Calculated properties

We ran ωB97M-V//ωB97X-D3(BJ) on gaseous HSCH2CH2SH (name: 1,2-ethanedithiol) (remark: the ion is at best metastable) and found that its S 3p share of the extra electron's orbital in the fragmented anion is 98 % and its root-mean-square radius of the extra electron's orbital in the fragmented anion is 1.8 Å. When gaseous SiF3(SH) (name: trifluoro(sulfanyl)silane) is calculated with ωB97M-V//ωB97X-D3(BJ), the S 3p share of the extra electron's orbital in the fragmented anion is 55 %, the H 1s share of the extra electron's orbital in the fragmented anion is 37 %, the share of the extra electron's orbital in the fragmented anion that lies outside the free atoms' occupied shells is 5 % and the root-mean-square radius of the extra electron's orbital in the fragmented anion is 1.9 Å.